First-principles data

crystal; space group; system; theory; remark; result
AlN(10-10) with 1 ML of NH2 on Al and 1 ML of H on N (1 ML = one per top-layer atom of that element); -; "N atom (bonded to 2 C and Hf; accepting an H bond from N; one of 3 alike) of intact adsorbed Hf(NMe2)4, coverage 1.08 per nm²"; r2SCAN+rVV10; -; "shortest N–C bond length 1.44 angstrom; longest N-C bond distance 1.45 angstrom; length of the N–Hf bond 2.06 angstrom; H-to-acceptor distance in the hydrogen bond received from nitrogen 2.21 angstrom; vertical distance above the highest heavy atom of the adsorbate-free surface 2.6 angstrom"
C-type Y2O3; -; pair made of Si incorporated on the Y sublattice and a H interstitial, charge 0, C3 symmetry, local vibrational mode: the highest of 4, mainly a stretch of Si-H; RPBE at r2SCAN's lattice; the structure may be metastable in r2SCAN; wave number within the harmonic approximation 2297 cm⁻¹
Pca2_1 HfO2 (111) slab in vacuum (6 cation layers); -; polar axis c, with 1 × (OH⁻ added on the positive face and H⁺ added on the negative face), doped with 1 Si for Hf per 45 Å² cell, dopants in the outermost cation layer at the polarization's negative face; r2SCAN+rVV10; "this method missed its lab check; includes a lasting rearrangement of the host"; dopant segregation energy referenced to the film's central layers (negative when segregation is favoured) -1.348 eV per Si
3C-SiC; -; pair made of B incorporated on the Si sublattice and B incorporated on the Si sublattice, 3C polytype, charge -1, Cs symmetry, local vibrational mode: the highest of 4, mostly of atoms other than the defect's B and B, in a phonon gap; r2SCAN meta-GGA; its lab check passed, but had no case like this; "wave number within the harmonic approximation 716 cm⁻¹; harmonic vibrational wavenumber after ¹¹B → ¹⁰B substitution at both B sites of the defect 718 cm⁻¹"
Al3GaP4; P-43m; Sr incorporated on the Ga sublattice, an ordered alloy; r2SCAN meta-GGA; -; "d_min(Sr–P), q = +1 2.82 angstrom; Sr off-site displacement, q = +1 0.45 angstrom; d_min(Sr–P), q = 0 2.78 angstrom; Sr off-site displacement, q = 0 0.52 angstrom; d_min(Sr–P), q = -1 2.79 angstrom; Sr off-site displacement, q = -1 0.08 angstrom"
InAlP2:Ge (P-4m2, [Ge] = 3.4×10²⁰ cm⁻³, 3.12% of Al sites); -; ordered alloy, periodic array of neutral dopants, at the undoped r2SCAN lattice, site symmetry -42m; r2SCAN meta-GGA; not checked against measurements; "⟨dNN⟩ around Ge 2.458 angstrom; off-site displacement of the germanium atom 0.00 angstrom; net magnetic moment per dopant 0.91 μ_B; average distance from the original host atom to its nearest neighbors before substitution 2.389 angstrom"
am-InGaZnO4; -; "Ga atom (bonded to 4 O; 2.72 Å from the defect) at an O vacancy (charge +2; the missing O was bonded to 1 In and 2 Zn; nearest metals Zn at 2.0 Å, In at 2.2 Å, Zn at 2.4 Å, Ga at 2.7 Å and Ga at 2.7 Å)"; HSE06 on r2SCAN geometries; "such values missed their lab check; a learned potential made the glass; the sign means little, as η is near 1"; ⁷¹Ga quadrupolar coupling constant C_Q 15.5 MHz
gaseous Ge(SiH3)2; -; name: bis(silyl)germanium; binary-encounter-Bethe (BEB) theory on G0W0 levels//ωB97X-D3(BJ); not checked against measurements; "electron-impact ionisation rate coefficient for Maxwellian electrons at kT = 2 eV 8.2e-16 m³/s; electron-impact ionisation rate coefficient for Maxwellian electrons at kT = 3 eV 5.5e-15 m³/s; electron-impact ionisation rate coefficient for Maxwellian electrons at kT = 5 eV 3e-14 m³/s; electron-impact ionisation rate coefficient for Maxwellian electrons at kT = 10 eV 1.3e-13 m³/s"
reaction of MoH(O)2I with H2 to form MoH2(O)2 and HI in the gas phase; -; -; collision-limit rate theory on PW6B95-D3(BJ)//ωB97X-D3(BJ); "the same calculation in ωB97M-V missed its lab check on rates; no saddle was found, and the real rate may be far lower"; "log10 of the upper-bound bimolecular rate constant in cm³/(molecule·s) at 100 °C (high-pressure limit) -28.6; log10 of the upper-bound bimolecular rate constant in cm³/(molecule·s) at 200 °C (high-pressure limit) -24.4; log10 of the upper-bound bimolecular rate constant in cm³/(molecule·s) at 300 °C (high-pressure limit) -21.6; log10 of the upper-bound bimolecular rate constant in cm³/(molecule·s) at 400 °C (high-pressure limit) -19.7"
SiMe3Cl adsorbed on α-cristobalite SiO2(101) with 4.9 Si-H per nm²; -; coverage 0.61 per nm², intact; ωB97M-V//r2SCAN+rVV10; not checked against measurements; Ead (negative values indicate attraction to the surface) -0.39 eV
metathesis reaction Zr(C2H5)Cl3 + Zn(C2H5)2 → Zr(C2H5)2Cl2 + Zn(C2H5)Cl in the gas phase; -; -; ωB97X-D3(BJ); -; "length of the first reactant's zirconium–chlorine bond undergoing reaction 2.33 angstrom; Mayer bond order of the first reactant's reacting zirconium–chlorine bond 1.08; Hirshfeld charge of Zr in the first reactant 0.61 e; second reactant's reacting Zn–C bond length 1.96 angstrom; Mayer bond order (MBO) of the reactive Zn–C bond in the second reactant 0.97; q(Zn) (Hirshfeld, second reactant) 0.48 e"
an O vacancy with added Se near the interface of amorphous Al2O3 on amorphous InGaZnO4; -; 0.2 Å into the amorphous InGaZnO4 from interface 1; HSE06 hybrid DFT; "one site in one model; the passivant doesn't stay bonded at the defect; its depth differs with its charge"; "spin-only total magnetic moment of the supercell, charge state +5 1 μ_B; shortest bond length of the Se atom, to O, charge state +5 1.693 angstrom; intrinsic atomic orbital charge, Se atom, q = +5 1.32 e; largest atomic Hirshfeld spin population, on Se, charge state +5 0.57 μ_B"